Computed values

r2SCAN+rVV10 run on K4Ce3AcSe8 (space group R-3m) finished: Ce-projected spin moment magnitude from a calculation with spin-orbit coupling = 1.00 μB, net spin magnetisation including spin-orbit coupling = 0.99 μB per formula unit
r2SCAN meta-GGA run on GdAuAl4Ge2 (space group R-3m) finished: main component V_zz of the EFG tensor at Gd = 1.41 ×10²¹ V/m², (V_xx − V_yy)/V_zz at the Gd site = 0.00, unsigned quadrupole coupling constant (QCC) of Gd = 43.3 MHz, max. NQR freq. (Gd) = 21.6 MHz, main component V_zz of the EFG tensor at Ge = -3.23 ×10²¹ V/m², (V_xx − V_yy)/V_zz at the Ge site = 0.00
HSE06 hybrid DFT run on NiCr2Te4 (space group Fd-3m) finished: theoretical bandgap energy = 0.0 eV
r2SCAN+rVV10 run on K3AsSe3 (space group P213) finished: average Bader volume of K = 22.3 Å³, average Bader volume of As = 28.0 Å³, average Bader volume of Se = 42.9 Å³
r2SCAN+U run on Rb2NaFeF6 (space group Fm-3m) finished: average Bader volume of Rb = 23.5 Å³, average Bader volume of Na = 7.8 Å³, average Bader volume of Fe = 7.1 Å³, average Bader volume of F = 14.8 Å³
r2SCAN + spin-orbit coupling run on VRhP (space group Pnma) finished: Rh orbital moment for magnetization along the b axis = 0.001 μB, orbital moment μ_L of Rh for spins parallel to the c axis = 0.003 μB
r2SCAN+rVV10 run on Y6RhAs2 (space group P-62m) finished: As 4p electron count per atom (filled states) = 3.9, barycentre of the filled part of the As 4p band referenced to the Fermi energy = -3.39 eV
r2SCAN meta-GGA run on BaMn2P2 (space group I4/mmm) finished: energy offset ΔE to the next same-spin valence band = 0.03 eV
r2SCAN meta-GGA run on C14 GdRu2 finished: Gd 5d projected DOS at the Fermi level (states/eV per Gd atom) = 0.36, Gd 4f projected DOS at the Fermi level (states/eV per Gd atom) = 0.029, Ru 4d projected DOS at the Fermi level (states/eV per Ru atom) = 1.15
HSE06 hybrid DFT run on Rb2LiUBr6 (space group Fm-3m) finished: theoretical direct band gap = 2.87 eV
HSE06 hybrid DFT run on Hg2NiTeO6 (space group R-3) finished: maximum absolute site-projected moment within Ni spheres = 1.74 μB
r2SCAN meta-GGA run on MoAs (molybdenum monoarsenide) (space group P-6m2) finished: unsigned quadrupole coupling constant (QCC) of As = 12.6 MHz, max. NQR freq. (As) = 6.31 MHz